Computed values

According to r2SCAN meta-GGA, an In atom (bonded to 7 O; 2.78 Å from the defect) at interstitial H (charge +1; as a hydroxyl; nearest metals In at 2.6 Å, In at 2.7 Å, In at 2.8 Å, Ga at 2.8 Å and Zn at 2.9 Å) in amorphous InGaZnO4 cooled from the melt at 270 K/ps (remark: such values missed their lab check, which had only other elements; a learned potential made the glass; includes a lasting rearrangement of the glass) has a quadrupole coupling C_Q of ¹¹⁵In of -122 MHz and a field-gradient asymmetry η of 0.18.